Simulation summary

According to PET-OMat-S (machine-learned potential), Pt2Ni2GeSi3 (Pm) (-2.4% biaxial strain in the (010) plane) has a strain energy per atom of 6.971 meV/atom and an average in-plane normal stress (+ tensile, − compressive) of -3.299 GPa.
According to SevenNet-0 (machine-learned potential), Zr₄Cu₄HgGe (Cmmm) (-0.5% biaxial strain parallel to (010)) has a strain energy per atom of 0.409 meV/atom and an average in-plane normal stress (+ tensile, − compressive) of -0.756 GPa.